Within ensemble Monte Carlo (on r²SCAN's valleys corrected by HSE06, with an input set by hand), Cu2CdSiSe4 [I-42m] (bands: hse06, direction: fastest, kelvin: 300, field: 100, length: 50, deformation: 2) (remark: with an input chosen by hand) is found to have an electron v_avg from x = 0 to 50 nm under an applied field of 100 kV/cm of 3.08 10⁷ cm/s and an electron mobility parallel to the electric field (Monte Carlo) of 1200 cm²/Vs.
Within ensemble Monte Carlo (on r²SCAN's valleys corrected by HSE06, with an input set by hand), In2Te2Se [Cc] (bands: hse06, direction: fastest, kelvin: 300, field: 100, length: 50, height: 0.79) (remark: with an input chosen by hand) is found to have an electron v_avg from x = 0 to 50 nm under an applied field of 100 kV/cm of 2.90 10⁷ cm/s and an electron mobility parallel to the electric field (Monte Carlo) of 610 cm²/Vs.
Ag2ZnSiS4 [I-42m] was studied in ensemble Monte Carlo (on r²SCAN's valleys corrected by HSE06), where its electron v_avg from x = 0 to 50 nm under an applied field of 100 kV/cm equals 2.07 10⁷ cm/s and its electron drift velocity at 100 kV/cm equals 1.50 10⁷ cm/s.
HgBeTe2 [I-42d] (bands: hse06, direction: fastest, kelvin: 300, field: 100, length: 50, height: 0.6) was studied in ensemble Monte Carlo (on r²SCAN's valleys corrected by HSE06, with an input set by hand) (remark: with an input chosen by hand), where its electron v_avg from x = 0 to 50 nm under an applied field of 100 kV/cm equals 3.44 10⁷ cm/s and its electron mobility parallel to the electric field (Monte Carlo) equals 820 cm²/Vs.
Within ensemble Monte Carlo (on r²SCAN's valleys corrected by HSE06), Cu2InBSe4 [I-4] is found to have an electron v_avg from x = 0 to 50 nm under an applied field of 100 kV/cm of 3.58 10⁷ cm/s and an electron drift velocity at 100 kV/cm of 0.80 10⁷ cm/s.
Mg2ZnS3 [Cc] was studied in ensemble Monte Carlo (on r²SCAN's valleys corrected by HSE06), where its electron v_avg from x = 0 to 50 nm under an applied field of 100 kV/cm equals 1.44 10⁷ cm/s and its electron drift velocity at 100 kV/cm equals 1.58 10⁷ cm/s.
Zn2SiS4 [I-42m] was studied in ensemble Monte Carlo (on r²SCAN's valleys corrected by HSE06), where its electron v_avg from x = 0 to 50 nm under an applied field of 100 kV/cm equals 1.36 10⁷ cm/s and its electron drift velocity at 100 kV/cm equals 1.41 10⁷ cm/s.
Within ensemble Monte Carlo (on r²SCAN's valleys corrected by HSE06), chalcopyrite AgAlSe2 is found to have an electron v_avg from x = 0 to 50 nm under an applied field of 100 kV/cm of 3.03 10⁷ cm/s and an electron drift velocity at 100 kV/cm of 1.19 10⁷ cm/s.
CdSc2S4 thiospinel (bands: hse06, direction: fastest, kelvin: 300, field: 100, length: 50, deformation: 3) was studied in ensemble Monte Carlo (on r²SCAN's valleys corrected by HSE06, with an input set by hand) (remark: with an input chosen by hand), where its electron v_avg from x = 0 to 50 nm under an applied field of 100 kV/cm equals 1.17 10⁷ cm/s and its electron mobility parallel to the electric field (Monte Carlo) equals 220 cm²/Vs.
Within ensemble Monte Carlo (on r²SCAN's valleys corrected by HSE06), Ag2GeTeS2 [Cc] (bands: hse06, direction: fastest, kelvin: 300, field: 100, length: 50) is found to have an electron v_avg from x = 0 to 50 nm under an applied field of 100 kV/cm of 2.46 10⁷ cm/s and an electron mobility parallel to the electric field (Monte Carlo) of 1100 cm²/Vs.
Ag2ZnSnS4 [I-42m] was studied in ensemble Monte Carlo (on r²SCAN's valleys corrected by HSE06), where its electron v_avg from x = 0 to 50 nm under an applied field of 100 kV/cm equals 2.52 10⁷ cm/s and its electron drift velocity at 100 kV/cm equals 1.16 10⁷ cm/s.
ordered Mg0.4Zn0.6Se0.2S0.8 [I-4m2] was studied in ensemble Monte Carlo (on r²SCAN's valleys corrected by HSE06), where its electron v_avg from x = 0 to 50 nm under an applied field of 100 kV/cm equals 1.77 10⁷ cm/s and its electron drift velocity at 100 kV/cm equals 1.79 10⁷ cm/s.
Mg2Sn2As3P [C2] was studied in ensemble Monte Carlo (on r²SCAN's valleys corrected by HSE06), where its electron v_avg from x = 0 to 50 nm under an applied field of 100 kV/cm equals 3.73 10⁷ cm/s and its electron drift velocity at 100 kV/cm equals 0.62 10⁷ cm/s.
Mg3HgS4 [P-43m] was studied in ensemble Monte Carlo (on r²SCAN's valleys corrected by HSE06), where its electron v_avg from x = 0 to 50 nm under an applied field of 100 kV/cm equals 1.38 10⁷ cm/s and its electron drift velocity at 100 kV/cm equals 1.52 10⁷ cm/s.
ordered Cd0.25Zn0.75Se [P-43m] was studied in ensemble Monte Carlo (on r²SCAN's valleys corrected by HSE06), where its electron v_avg from x = 0 to 50 nm under an applied field of 100 kV/cm equals 3.50 10⁷ cm/s and its electron drift velocity at 100 kV/cm equals 0.83 10⁷ cm/s.
Within ensemble Monte Carlo (on r²SCAN's valleys corrected by HSE06), CaCd2Se2S [Cmc21] is found to have an electron v_avg from x = 0 to 50 nm under an applied field of 100 kV/cm of 1.66 10⁷ cm/s and an electron drift velocity at 100 kV/cm of 1.29 10⁷ cm/s.
Within ensemble Monte Carlo (on r²SCAN's valleys corrected by HSE06), Ag2MgGeS4 [I-4] is found to have an electron v_avg from x = 0 to 50 nm under an applied field of 100 kV/cm of 1.90 10⁷ cm/s and an electron drift velocity at 100 kV/cm of 1.43 10⁷ cm/s.
Within ensemble Monte Carlo (on r²SCAN's valleys corrected by HSE06), CuCdAlS3 [C2221] (bands: hse06, direction: fastest, kelvin: 300, field: 100, length: 50) is found to have an electron v_avg from x = 0 to 50 nm under an applied field of 100 kV/cm of 2.15 10⁷ cm/s and an electron mobility parallel to the electric field (Monte Carlo) of 510 cm²/Vs.
β-NaFeO2-type MgSiN2 was studied in ensemble Monte Carlo (on r²SCAN's valleys corrected by HSE06), where its electron v_avg from x = 0 to 50 nm under an applied field of 100 kV/cm equals 1.35 10⁷ cm/s and its electron drift velocity at 100 kV/cm equals 1.44 10⁷ cm/s.
Cu2MgSnSe4 [I-4] (bands: hse06, direction: fastest, kelvin: 300, field: 100, length: 50, height: 0.7) was studied in ensemble Monte Carlo (on r²SCAN's valleys corrected by HSE06, with an input set by hand) (remark: with an input chosen by hand), where its electron v_avg from x = 0 to 50 nm under an applied field of 100 kV/cm equals 3.44 10⁷ cm/s and its electron mobility parallel to the electric field (Monte Carlo) equals 2000 cm²/Vs.
Within ensemble Monte Carlo (on r²SCAN's valleys corrected by HSE06, with an input set by hand), Ag2CdGeS4 [I-4] (bands: hse06, direction: fastest, kelvin: 300, field: 100, length: 50, height: 0.67) (remark: with an input chosen by hand) is found to have an electron v_avg from x = 0 to 50 nm under an applied field of 100 kV/cm of 2.47 10⁷ cm/s and an electron mobility parallel to the electric field (Monte Carlo) of 580 cm²/Vs.
GaSiO3 [P-31m] was studied in ensemble Monte Carlo (on r²SCAN's valleys corrected by HSE06), where its electron v_avg from x = 0 to 50 nm under an applied field of 100 kV/cm equals 1.07 10⁷ cm/s and its electron drift velocity at 100 kV/cm equals 1.13 10⁷ cm/s.
AuAlTe2 [Ibam] (bands: hse06, direction: fastest, kelvin: 300, field: 100, length: 50, mass: 0.086) was studied in ensemble Monte Carlo (on r²SCAN's valleys corrected by HSE06, with an input set by hand) (remark: with an input chosen by hand), where its electron v_avg from x = 0 to 50 nm under an applied field of 100 kV/cm equals 4.36 10⁷ cm/s and its electron mobility parallel to the electric field (Monte Carlo) equals 3700 cm²/Vs.